## Zn3Ga8 (Pm-3m, #221)
r2SCAN results
avg. Bader charge (Zn): -0.12 e
avg. Bader charge (Ga): 0.05 e

## NiAs-type MnSb (P63/mmc, #194)
r2SCAN results
avg. Bader charge (Mn): 0.64 e
avg. Bader charge (Sb): -0.64 e

## LiAgSnCl6 (P-31c, #163)
r2SCAN results
avg. Bader charge (Li): 0.91 e
avg. Bader charge (Ag): 0.69 e
avg. Bader charge (Sn): 2.13 e
avg. Bader charge (Cl): -0.62 e

## Nb3AsP6O24 (R3, #146)
r2SCAN results
avg. Bader charge (Nb): 3.03 e
avg. Bader charge (As): 2.04 e
avg. Bader charge (P): 3.91 e
avg. Bader charge (O): -1.44 e

## NaAgSnI4 (Imma, #74)
r²SCAN+rVV10 results
avg. Bader charge (Na): 0.86 e
avg. Bader charge (Ag): 0.37 e
avg. Bader charge (Sn): 0.98 e
avg. Bader charge (I): -0.55 e

## MoPt3 (P4/mmm, #123)
r2SCAN results
avg. Bader charge (Mo): 0.98 e
avg. Bader charge (Pt): -0.33 e

## Na2Cu2Si4O11·2H2O (P-1)
r²SCAN+U results
avg. Bader charge (Na): 0.89 e
avg. Bader charge (Cu): 1.28 e
avg. Bader charge (H): 0.61 e
avg. Bader charge (Si): 3.33 e
avg. Bader charge (O): -1.55 e

## Zr6IrSe2 (P-62m, #189)
r2SCAN results
avg. Bader charge (Zr): 0.99 e
avg. Bader charge (Ir): -2.65 e
avg. Bader charge (Se): -1.65 e

## Cs2Ag2CdCl6 (R-3m)
r²SCAN+rVV10 results
avg. Bader charge (Cs): 0.89 e
avg. Bader charge (Ag): 0.52 e
avg. Bader charge (Cd): 1.22 e
avg. Bader charge (Cl): -0.67 e

## SrLaGe2 (Pmc21, #26)
r2SCAN results
avg. Bader charge (Sr): 1.27 e
avg. Bader charge (La): 1.24 e
avg. Bader charge (Ge): -1.26 e

## CaAu4Ga4 (P42/nmc, #137)
r2SCAN results
avg. Bader charge (Ca): 1.50 e
avg. Bader charge (Au): -0.89 e
avg. Bader charge (Ga): 0.51 e

## TaPd4Cu (C2/m, #12)
r2SCAN results
avg. Bader charge (Ta): 1.62 e
avg. Bader charge (Pd): -0.43 e
avg. Bader charge (Cu): 0.12 e

## Sr2Ag3Zn (Fmmm, #69)
r2SCAN results
avg. Bader charge (Sr): 1.39 e
avg. Bader charge (Ag): -0.81 e
avg. Bader charge (Zn): -0.35 e

## Ca2ZnO3 (Immm)
r2SCAN results
avg. Bader charge (Ca): 1.52 e
avg. Bader charge (Zn): 1.25 e
avg. Bader charge (O): -1.43 e

## Y2CBr2 (P-3m1, #164)
r²SCAN+rVV10 results
avg. Bader charge (Y): 1.89 e
avg. Bader charge (C): -2.31 e
avg. Bader charge (Br): -0.73 e

## AgTi2S4 (Fd-3m, #227)
r2SCAN results
avg. Bader charge (Ag): 0.50 e
avg. Bader charge (Ti): 1.82 e
avg. Bader charge (S): -1.03 e

## TaPd6Cu (P4/mmm)
r2SCAN results
avg. Bader charge (Ta): 1.66 e
avg. Bader charge (Pd): -0.32 e
avg. Bader charge (Cu): 0.26 e

## Zr3GeC2 (P63/mmc, #194)
r2SCAN results
avg. Bader charge (Zr): 1.80 e
avg. Bader charge (Ge): -1.17 e
avg. Bader charge (C): -2.11 e

## Sr2IrInN (P4/mmm, #123)
r2SCAN results
avg. Bader charge (Sr): 1.34 e
avg. Bader charge (Ir): -0.42 e
avg. Bader charge (In): -0.96 e
avg. Bader charge (N): -1.29 e

## paraelectric KH2AsO4
r2SCAN results
avg. Bader charge (K): 0.89 e
avg. Bader charge (H): 0.65 e
avg. Bader charge (As): 2.82 e
avg. Bader charge (O): -1.25 e

## Y3ZnGe2 (Pnma, #62)
r2SCAN results
avg. Bader charge (Y): 1.54 e
avg. Bader charge (Zn): -0.82 e
avg. Bader charge (Ge): -1.90 e

## CaLaAgAl (F-43m, #216)
r2SCAN results
avg. Bader charge (Ca): 1.33 e
avg. Bader charge (La): 1.22 e
avg. Bader charge (Ag): -1.18 e
avg. Bader charge (Al): -1.37 e

## Cs3BiU2Se9 (P-3m1)
r²SCAN+rVV10 results
avg. Bader charge (Cs): 0.81 e
avg. Bader charge (Bi): 1.27 e
avg. Bader charge (U): 1.95 e
avg. Bader charge (Se): -0.85 e

## ScRhGa3 (Pm-3m, #221)
r2SCAN results
avg. Bader charge (Sc): 1.49 e
avg. Bader charge (Rh): -1.14 e
avg. Bader charge (Ga): -0.12 e

## RbGeBr3 (Pna21, #33)
r²SCAN+rVV10 results
avg. Bader charge (Rb): 0.86 e
avg. Bader charge (Ge): 0.97 e
avg. Bader charge (Br): -0.61 e

## K5AmO5 (C2/m, #12)
r2SCAN results
avg. Bader charge (K): 0.81 e
avg. Bader charge (Am): 2.34 e
avg. Bader charge (O): -1.27 e

## NdMnGe (P4/nmm)
r2SCAN results
avg. Bader charge (Nd): 1.21 e
avg. Bader charge (Mn): 0.42 e
avg. Bader charge (Ge): -1.63 e

## SrRuN3 (P2/m)
r2SCAN results
avg. Bader charge (Sr): 1.52 e
avg. Bader charge (Ru): 0.85 e
avg. Bader charge (N): -0.79 e

## Y8PtCu2 (C2/m, #12)
r2SCAN results
avg. Bader charge (Y): 1.08 e
avg. Bader charge (Pt): -3.37 e
avg. Bader charge (Cu): -2.64 e

## HfNbSe4 (C2/m, #12)
r²SCAN+rVV10 results
avg. Bader charge (Hf): 1.99 e
avg. Bader charge (Nb): 1.67 e
avg. Bader charge (Se): -0.92 e

## (C4H10O2N)Cl·H2O (P1, #1)
r²SCAN+rVV10 results
avg. Bader charge (C): 0.59 e
avg. Bader charge (H): 0.26 e
avg. Bader charge (O): -1.21 e
avg. Bader charge (N): -1.14 e
avg. Bader charge (Cl): -0.77 e

## LaPt2Sb2 (P4/nmm, #129)
r2SCAN results
avg. Bader charge (La): 1.65 e
avg. Bader charge (Pt): -1.13 e
avg. Bader charge (Sb): 0.30 e